Calculations on the (110) facet of DyNiGe₂ (Cmcm, orthorhombic) (no spin) with r²SCAN yield a work function of 3.46 eV.
With r²SCAN, we obtain for the (101̄2) facet of WNiP₂ (P6₃/mmc, hexagonal) (no spin) a work function of 4.90 eV.
With r²SCAN, we obtain for the (100) surface of Heusler Co2FeSn (Fm-3m) a work function of 4.34 eV.
With r²SCAN, we obtain for the (211) facet of CsCl-type LuZn a work function of 3.45 eV.
With r²SCAN+rVV10, we obtain for the (111̄) facet of Ca₂Pt₂Sn (C2/c, monoclinic) a work function of 3.39 eV.
Calculations on the (010) facet of Ta₂Ni₅ (Ibam, orthorhombic) (no spin) with r²SCAN yield a work function of 4.70 eV.
Calculations on the (110) facet of LaPd₃O₄ (Pm3̄n, cubic) with r²SCAN yield a work function of 3.61 eV.
Calculations on the (11-1) surface of Tm5Te8 (C2/m) with r²SCAN+rVV10 yield a work function of 5.52 eV.